tetragonal Li2KBN2 (space group I4/mmm, No. 139), +1.5% biaxial strain in the (110) plane; DFT-LDA; lowest zone-center optical phonon frequency (negative if imaginary): 87.73 cm⁻¹; average high-frequency dielectric constant: 3.610
orthorhombic Nb3CaBa2O9 (space group Cmmm, No. 65); MACE-MPA-0 (machine-learned potential); lowest zone-center optical phonon frequency (negative if imaginary): -122.7 cm⁻¹
rhombohedral ordered In0.4Ga0.6As (space group R3m, No. 160); GGA-PBEsol; lowest zone-center optical phonon frequency (negative if imaginary): 33.73 cm⁻¹
cubic TaSi3Ge4 (space group P-43m, No. 215); PET-OMat-S (machine-learned potential); lowest zone-center optical phonon frequency (negative if imaginary): 77.84 cm⁻¹
hexagonal ZnCo (space group P-6m2, No. 187), +2.25% biaxial strain in the (0001) plane, other dimensions held; GGA-PBEsol; lowest zone-center optical phonon frequency (negative if imaginary): 131.1 cm⁻¹
trigonal cobaltous chloride (space group P-3m1, No. 164); DFT-LDA; lowest zone-center optical phonon frequency (negative if imaginary): 172.5 cm⁻¹
trigonal zirconium(IV) telluride (space group P-3m1, No. 164), +0.75% biaxial strain in the (0001) plane; optB88-vdW; lowest zone-center optical phonon frequency (negative if imaginary): 99.91 cm⁻¹
α′-Ag3In (space group Pm-3m); GGA-PBE; lowest zone-center optical phonon frequency (negative if imaginary): 85.01 cm⁻¹